Crystal	Space group	Case	Theory	Remark	Result
baddeleyite-type HfO₂	-	Lu(Hf)–Ta(Hf), charge +1, spin 1/2, about C1 symmetry, nucleus: O with 3 Hf at 2.03 to 2.16 Å, 2.74 Å from the atom with the most spin	r2SCAN on HSE06 geometries	-	¹⁷O quadrupolar coupling constant CQ -1.45 MHz; Voronoi atomic spin population ρ 0.082 electrons
amorphous In-Ga oxide (In:Ga = 2:1)	-	H on metal at an O vacancy holding two H (charge +2)	DFT-r2SCAN	such values missed their lab check, which had only other elements; a learned potential made the glass; some sites include a lasting rearrangement of the glass	mean abs(C_Q) for ²H over 8 sites 0.054 MHz; smallest absolute ²H quadrupole coupling constant C_Q among 8 sites 0.031 MHz; largest absolute ²H quadrupole coupling constant C_Q among 8 sites 0.079 MHz; SD (1σ) of abs(C_Q) for ²H over 8 sites 0.018 MHz
intermediate state in Ga-N bond cleavage by HF₂⁻(aq) in GaN represented by the cluster Ga(NH₂)₂(NH₃)-NHGa(NH₂)₂(NH₃)	-	3 further explicit waters, etchant at 1 mol/L, a path on which the metal first binds the new group; at this point: with the bond whole and a new group other than water on the metal	ωB97M-V/SMD//B3LYP-D4	-	Ga-N Wiberg bond order (bond to the leaving group) 0.46; intrinsic atomic orbital partial charge on the central gallium atom 1.20 e; q_IAO(leaving N) -0.92 e
[Sc(C₄H₅O₆)(H₂O)₆]²⁺(aq)	-	dodecahedral, singlet, ligand bound by 1 alcohol OH and 1 carboxyl O, protonated at alcohol O, carboxyl O and coordinated alcohol O; ligand, in any protonation state: L-tartrate	ωB97M-V/SMD//B3LYP-D4 with no outer waters	-	Wiberg index of the scandium–carboxyl oxygen bond 0.46; Wiberg bond order from scandium to the ligand's alcohol OH 0.29; minimum scandium–water Wiberg bond index 0.27; highest Wiberg bond index (WBI) between Sc and a coordinated water molecule 0.33
InGaZnO₄ (amorphous, 6.9 surface OH per nm²)	-	surface O atom (bonded to H and In, and to Zn of the adsorbate; donating an H bond to O; 2.1 Å below the adsorbate-free surface's top heavy atom) beside the adsorbed product of the step O-H* + O-ZnEt* → (O)2Zn* + C2H6 (earlier: ZnEt2 binds at O-H and loses Et as C2H6), adsorbate coverage of 0.86 per nm²	HSE06 ΔSCF on r2SCAN+rVV10 geometries	its lab check passed, but had no case like this; one small patch, and a learned potential made the glass; the surface is metastable, as it has a lower form; the product may have lower forms	O 1s binding energy (referenced to the vacuum level of the adsorbate-free surface, calibrated to one measured line) 535.97 eV; binding energy offset of the oxygen 1s photoemission peak from the substrate's own peak 1.43 eV
zinc-blende GaAs	F-43m	Cu on Ga's site next to Ga on As's site, charge -2, atom: Ga with 3 Ga at 2.40 Å and 1 Cu at 2.66 Å, part of the defect	PBEsol ΔSCF on r2SCAN geometries	such values missed their lab check, which had only other elements; one k-point can split like atoms by about 0.3 eV; less sure, as charge may have moved towards the hole	Ga 2p binding energy shift with respect to the pristine bulk -1.32 eV
hexagonal B₂Nb	P6/mmm	germanium diffusion via vacancies, Nb-site substitutional–vacancy pair, vacancy also on the Nb site	DFT-r2SCAN	not checked against measurements; the ideal crystal is unstable in this method; an upper bound; activation energies built on it missed their lab check	barrier to migration parallel to the (001) plane 4.26 eV; upper bound on the barrier to 3D long-range migration, Em 7.10 eV; highest saddle-point energy for solute jumps, relative to the most stable solute–vacancy pair 0.41 eV
Pd	Fm-3m	interstitial I, under 1 bar of I2, if no compound forms	PBEsol on rescaled r2SCAN geometries	not checked against measurements; run without spin, though r2SCAN would give the crystal moments; the small cell strains the interstitial, raising its energy	base-10 logarithm of the solid solubility of iodine at 100 °C in atoms per matrix atom -65.2; base-10 logarithm of the solid solubility of iodine at 400 °C in atoms per matrix atom -38.0; base-10 logarithm of the solid solubility of iodine at 800 °C in atoms per matrix atom -25.3
bilayer of SnSSe (S-Sn-Se from the bottom) on SnSe₂ in AbC AcB stacking	-	stacking written from the bottom layer up, anion sites capitalized, lattice mismatch fully accommodated by strain	rev-vdW-DF2	not checked against measurements; sensitive to the choice of valence shells	spacing of the atomic planes bounding the van der Waals gap 2.916 Å
AlP (F-43m) with Cd on 6.25% of the Al sites (1.5×10²¹ cm⁻³)	-	periodic array of neutral dopants, at the undoped r2SCAN lattice, no spin-orbit coupling	LAK on r2SCAN geometries	not checked against measurements	rms hole–defect scattering matrix element of the dopant multiplied by supercell volume Ω, for q = 0.81 Å⁻¹ at 0.16 eV from the valence band maximum 120 eV Å³
bond scission in AlH(CH₃)₂* giving AlH(CH₃)* and CH₃* on the Al-terminated (110) facet of Al₃Ta bearing 17.2 Al adatoms per nm²	-	lateral cell area: 1.4 nm²	rev-vdW-DF2	this method missed its lab check on clean surfaces' barriers; the surface itself rearranges; the barrier may be too high, as the path starts above the reactants' lowest state	transition-state energy relative to the separately adsorbed products 0.19 eV
Be/Sn co-substituted wurtzite AlN with cation-site fractions of 8.33% Be and 8.33% Sn	-	σ = 0, Al₄₀Be₄Sn₄N₄₈ SQS (one configuration), lowest path found for P reversal of 48 f.u., no constraint on the path	r2SCAN+rVV10	not checked against measurements	polarization reversal barrier 85.2 meV per formula unit
polar o-phase (Pca21) Hf₀.₅Zr₀.₅O₂ containing uncompensated O vacancies at a site concentration of 1.56%	-	(111) thin film, in-plane biaxial strain +2%, one Hf₁₆Zr₁₆O₆₃ quasirandom supercell, homogeneous ferroelectric switching with the path passing through the tetragonal polymorph	HSE06 on r2SCAN+rVV10 geometries	-	theoretical bandgap energy (at the transition state) 2.38 eV
gas-phase protolysis RuCp2 + CH3C(O)OH → Ru(CH3C(O)O)Cp + CpH	-	-	transition-state theory with Eckart tunneling on r2SCAN-D4//ωB97X-D3(BJ)	the same calculation in ωB97M-V missed its lab check on rates	log10 k at 100 °C (high-pressure limit, k in cm³ molecule⁻¹ s⁻¹) -38.9; log10 k at 200 °C (high-pressure limit, k in cm³ molecule⁻¹ s⁻¹) -33.6; log10 k at 300 °C (high-pressure limit, k in cm³ molecule⁻¹ s⁻¹) -30.2; log10 k at 400 °C (high-pressure limit, k in cm³ molecule⁻¹ s⁻¹) -27.7
single Ge interstitial in amorphous SiOₓ, x = 1.5	-	net charge +2, Fermi energy at midgap, cell average over ground-state sites	r2SCAN+rVV10 on r2SCAN geometries	not checked against measurements; the glass is a bond-switching model	dissolution energy relative to bulk Ge 5.10 eV; incorporation energy relative to an isolated Ge atom 1.04 eV
CdSe	P63mc	wurtzite structure, in tension along [10-10], other stresses relaxed	DFT-r2SCAN	-	volumetric strain at a tensile strain of 22.5% 11.4 %
H₂PO₄⁻-induced splitting of WO₂(OH)-OWO₂OH (WO₃ model cluster) at its W–O bond under aqueous conditions	-	1 M etchant, 3 more waters treated explicitly, bond from the metal to the incoming group forms first	ωB97M-V/SMD//B3LYP-D4	this method missed its lab check; includes the metal's uptake of water; the metal may hold too few waters; forms with a further bridge, which can be much lower, were left out	relative free energy of the product complex (PC) at 25 °C, with the sum of the isolated reactants set to zero -53.1 kJ/mol
Mo(NH₂)₃Cl + NH₃ → Mo(NH₂)₄ + HCl (gas-phase protonolysis)	-	-	collision-limit rate theory on PW6B95-D3(BJ)//ωB97X-D3(BJ)	the same calculation in ωB97M-V missed its lab check on rates; no saddle was found, and the real rate may be far lower; needs a change of spin, so may be far slower	log10 of the upper limit to the high-pressure rate constant (cm³ molecule⁻¹ s⁻¹) for the singlet pathway at 100 °C -23.2; log10 of the upper limit to the high-pressure rate constant (cm³ molecule⁻¹ s⁻¹) for the singlet pathway at 200 °C -20.6; log10 of the upper limit to the high-pressure rate constant (cm³ molecule⁻¹ s⁻¹) for the singlet pathway at 300 °C -18.9; log10 of the upper limit to the high-pressure rate constant (cm³ molecule⁻¹ s⁻¹) for the singlet pathway at 400 °C -17.7
amorphous GaZnO_x (Ga/Zn = 5/1)	-	O atom (bonded to 3 Ga; 2.72 Å from the defect) at an O vacancy (charge 0; the missing O was bonded to 3 Ga; nearest metals Ga at 1.5 Å, Ga at 1.7 Å, Ga at 2.9 Å, Ga at 3.0 Å and Zn at 3.5 Å)	DFT-r2SCAN	such values missed their lab check; a learned potential made the glass	¹⁷O quadrupolar coupling constant C_Q 6.32 MHz; quadrupolar asymmetry 0.41
cadmium-doped wurtzite ZnO (8.33% of cation sites)	-	(0001) film, -2% biaxial strain, one Zn₄₄Cd₄O₄₈ SQS, single-domain	DFT-r2SCAN	the same calculation in r2SCAN+rVV10 missed its lab check	d33,eff of a clamped film along the film normal 4.29 pm/V
yttrium substituting for molybdenum next to one hydrogen adatom in free-standing monolayer 2H-MoS₂	-	-	DFT-HSE06	the same atoms are lower as another defect; such sites, shapes and spins missed their lab check	Bader charge of the Y atom in charge state -2 1.74 e; dNN(H–S), q = -2 1.35 Å; H height above the top atomic layer in charge state -2 1.17 Å; Bader charge of the H atom in charge state -2 0.03 e
hydroxylated anatase TiO₂(001) slab with 4.7 terminally bound OH per nm² of surface	-	N atom (in C11H24HfN3; bonded to H, 2 C and Hf) of reacted HfCp(NMe2)3 (turned into C11H24HfN3 (with H from the slab, on O)), adsorbate coverage of 0.78 per nm²	HSE06 ΔSCF on r2SCAN+rVV10 geometries	not checked against measurements; the real surface's full reconstruction is left out; other products may be lower	core-level shift of N 1s, referenced to N bonded to 2 C and Hf in isolated HfCp(NMe2)3, mean of 3 such atoms 2.27 eV
amorphous mixed oxide of indium, gallium and zinc in the atomic proportions 3:2:1	-	O atom (bonded to 1 In and 2 Ga; 3.70 Å from the defect) at interstitial H (charge -1; as H on metal; nearest metals In at 1.8 Å, Ga at 2.0 Å, Zn at 2.0 Å, Ga at 2.8 Å and Ga at 3.1 Å)	DFT-r2SCAN	such values missed their lab check; a learned potential made the glass; usually not the lowest form at this charge	¹⁷O quadrupolar coupling constant C_Q 4.26 MHz; quadrupolar asymmetry 0.63
the reaction Si2H6* + Cl* → SiH3SiH2* + HCl* on Si-terminated NbSi2(10-12) precovered with 9.1 Cl per nm²	-	1.53 nm² cell	rev-vdW-DF2	this method missed its lab check on clean surfaces' barriers; the surface itself rearranges; the layer rearranges into a lower form than its reference; the layer rearranges into a higher form than its reference, and a lower one may exist; an adsorbed state may be short-lived; the layer has a lower arrangement that the search missed; the barrier may be too high, as the path starts above the reactants' lowest state; the search may have missed a lower arrangement of the layer; may include a further rebuilding of the surface	transition-state energy relative to the separately adsorbed products 1.23 eV